Simulation summary

According to DD-RSH-CAM, hydrogen on the oxygen site in alpha-quartz SiO2 (remark: this method missed its lab check on levels) has an E_ZPL (hole capture, initial charge 0) of 7.07 eV, a reorganization energy for hole capture by the q = 0 defect of 2.19 eV, a ⟨ħω⟩ (h⁺ capture, initial q = 0) of 116 meV, a classical barrier for nonradiative hole capture in charge state 0 of 2.71 eV, a peak emission energy Eem for hole capture at charge 0 (if radiative) of 4.88 eV and an emission linewidth at 300 K for hole capture by the 0 charge state of 1.20 eV.